Simulation summary

Task: estimate the r²SCAN+rVV10 result for CsTmCoS3 [Cmcm] (600 K).
Answer: median MFP of heat-carrying phonons 7.9 nm, median phonon group velocity (heat-carrying modes) 1.7 km/s and median relaxation time τ of the heat carriers 4.9 ps

Task: estimate the r²SCAN+U result for SmMnO3 [Pnma] (300 K).
Answer: median MFP of heat-carrying phonons 41 nm, median phonon group velocity (heat-carrying modes) 3.0 km/s and median relaxation time τ of the heat carriers 13 ps

Task: estimate the r²SCAN+U result for MgNi4O8 [R-3m] (300 K).
Answer: median MFP of heat-carrying phonons 100 nm, median phonon group velocity (heat-carrying modes) 4.3 km/s and median relaxation time τ of the heat carriers 20 ps

Q: What does r²SCAN+rVV10 give for PdO2 [R-3m] (at 300 K)?
A: The median MFP of heat-carrying phonons is 230 nm, the median phonon group velocity (heat-carrying modes) is 4.6 km/s and the median relaxation time τ of the heat carriers is 33 ps.